DFT results

magnesium monoxide (MgO) (Fm3̄m, no. 225), technetium-on-magnesium substitution, charge +1, spin 1, about D4h symmetry, nucleus: Tc with 6 O at 2.05 to 2.12 Å, part of the defect and with the most spin by DFT-HSE06 (remark: transition-metal guests' couplings missed their lab check; the orbital term is left out, and may be large) → principal ⁹⁹Tc hyperfine value (smallest in size) -210 MHz, principal ⁹⁹Tc hyperfine value (middle in size) -421 MHz, principal ⁹⁹Tc hyperfine value (largest in size) -421 MHz, core-polarization part of the isotropic ⁹⁹Tc hyperfine coupling -74.9 MHz